DFT results

Within r2SCAN, of the electrons alone, tetragonal Na2TlAgBr4 (No. 123) is found to have a refractive index of 2.007 and a birefringence of 0.005. Within r2SCAN, of the electrons alone, at long wavelengths, orthorhombic cesium tetrafluoroberyllate (Cs2BeF4) (No. 62) is found to have a refractive index of 1.475 and a birefringence of 0.001. Within r2SCAN, of the electrons alone, at long wavelengths, elpasolite Cs2KInF6 is found to have a refractive index of 1.479 and a birefringence of 0.000. LiNbO3-type magnesium titanate (No. 161) was studied in r2SCAN, of the electrons alone, at long wavelengths, where its refractive index equals 2.166 and its birefringence equals 0.113. In the lab, MgTiO3 (geikielite (hexagonal), R-3) shows a refractive index of 2.19 (mean index). orthorhombic LiMgH3 (No. 33) was studied in r2SCAN, of the electrons alone, at long wavelengths, where its refractive index equals 1.939 and its birefringence equals 0.012. monoclinic Ba5O4(O2) (No. 8) was studied in PBEsol, of the electrons alone, at long wavelengths, where its refractive index equals 2.062 and its birefringence equals 0.055. Within r2SCAN, of the electrons alone, orthorhombic LiBBr4 (No. 63) is found to have a refractive index of 1.794 and a birefringence of 0.059. Within r2SCAN, of the electrons alone, at long wavelengths, Ba(IO3)2 (R3) is found to have a refractive index of 1.819 and a birefringence of 0.161. Ca4MgSi2N6 (C2/m) was studied in r2SCAN, of the electrons alone, at long wavelengths, where its refractive index equals 2.166 and its birefringence equals 0.031. Within r2SCAN, of the electrons alone, at long wavelengths, hexagonal RbLiWO4 (No. 173) is found to have a refractive index of 1.580 and a birefringence of 0.000. Wadsley–Roth Nb9O21(PO4) (No. 82) was studied in r2SCAN, of the electrons alone, at long wavelengths, where its refractive index equals 2.233 and its birefringence equals 0.029. rhombohedral CsAcO2 (No. 160) was studied in PBEsol, of the electrons alone, at long wavelengths, where its refractive index equals 2.022 and its birefringence equals 0.049. Within r2SCAN, of the electrons alone, at long wavelengths, Mg3TeO6 (R3) is found to have a refractive index of 1.797 and a birefringence of 0.008. rhombohedral BaSbO3 (No. 148) was studied in r2SCAN, of the electrons alone, at long wavelengths, where its refractive index equals 2.444 and its birefringence equals 0.017. rhombohedral KZn4P3 (No. 166) was studied in r2SCAN, of the electrons alone, at long wavelengths, where its refractive index equals 3.019 and its birefringence equals 0.590. Within r2SCAN, of the electrons alone, at long wavelengths, ScTaS4 (C2) is found to have a refractive index of 2.820 and a birefringence of 0.921.